Computed values

formula & symmetry & functional & long-wavelength birefringence in the independent-particle approximation & zero-frequency IPA refractive index n(0) & observed \\
\hline
Sn2O3 & R-3 & r²SCAN with independent particles and HSE06's gap, at long wavelengths & 0.056 & 1.94 & - \\
P2O5 & Fdd2, No. 43 & r²SCAN with independent particles and HSE06's gap, at long wavelengths & 0.046 & 1.57 & size of the birefringence 0.044 (orthorhombic (metastable)), refractive index 1.589 (orthorhombic, at 589 nm, greatest principal value, metastable phase) \\
CoCu2SiO5 & C2/m, No. 12 & r²SCAN+U with independent particles and r²SCAN+U's gap, at long wavelengths & 0.075 & 2.00 & - \\
Ba2SeO5 & Pnma & r²SCAN with independent particles and HSE06's gap, at long wavelengths & 0.063 & 1.87 & - \\